Be₃HgCdSe₅ (Imm2), +1.2% uniaxial strain along [100] | DFT (PBE) | electron band mass: 0.14 m_0
GaScYN₃ (P3m1) | AM05 | electron band mass: 0.36 m_0
ScInCu₂O₄ (P-3m1) | DFT-LDA | electron band mass: 0.49 m_0
cubic perovskite CdCsF₃, +3.6% uniaxial strain along [001] | PBE+D3 | electron band mass: 0.39 m_0
PbZrSrBaO₆ (Pmmm) | r2SCAN meta-GGA | electron band mass: 0.31 m_0
Pb3Zr2O7 (I4/mmm) | SCAN | electron band mass: 0.43 m_0
zinc-blende GaAs (F-43m), at 3 GPa | GLLB-SC | electron band mass: 0.06 m_0 [observed: GaAs (F-43m) at ambient pressure: electron mass 0.07 m_e (band edge)]
Al₃Ga₂NP₄ (Cm), -1% biaxial strain in the (100) plane | DFT (PBEsol) | electron band mass: 0.43 m_0
H12CrP4Cl2I (C2/m) | DFT (PBEsol) (remark: doubtful) | electron band mass: 1.35 m_0
SnZnCdO₄ (Pmc2₁) | DFT (PBE) | electron band mass: 0.17 m_0
Si2As3PO14 (P1), +2% biaxial strain in the (001) plane, other dimensions held | RPBE | electron band mass: 0.46 m_0
MoWS₄ (P-6m2), +0.5% biaxial strain in the (0001) plane | r²SCAN+rVV10 | electron band mass: 0.64 m_0
Bi₂S₃, two-dimensional crystal, +2% biaxial strain in its plane | DFT (PBEsol) | electron band mass: 0.14 m_0
zinc-blende CdTe (F-43m) | revPBE | electron band mass: 0.07 m_0 [observed: electron mass 0.096 m_e (cubic)]
chalcopyrite SnZnP₂ | DFT (PBEsol) | electron band mass: 0.07 m_0
HgMgSeTe (Pmm2), on the lattice of CdHgSeTe | DFT (PBE) (remark: doubtful: the gap is so narrow that the bands may be inverted) | electron band mass: 0.05 m_0
Al₂LuLaO₆ (R32) | DFT (PBEsol) | electron band mass: 1.65 m_0
Na₂O (Pn-3m) | r2SCAN meta-GGA | electron band mass: 0.31 m_0
SnGeSi₂O₈ (C2), -1% uniaxial strain along [100] | DFT (PBE) | electron band mass: 0.61 m_0
AlGa₃As₄ (Amm2), at 2 GPa | DFT (PBE) | electron band mass: 0.04 m_0
orthorhombic Ba₂SiO₄, at 3 GPa | DFT (PBE) | electron band mass: 0.65 m_0
Ga₄N₃Cl₃, two-dimensional crystal, +2% uniaxial strain along a shortest lattice vector | PBE+D3(BJ) | electron band mass: 0.34 m_0
ZnMgO₂ (P3m1), +1% biaxial strain in the (0001) plane, other dimensions held | PW91 | electron band mass: 0.25 m_0
Zn₃Be₂S₄Se (R3m), +2.4% uniaxial strain along [11-20] | r2SCAN meta-GGA | electron band mass: 0.44 m_0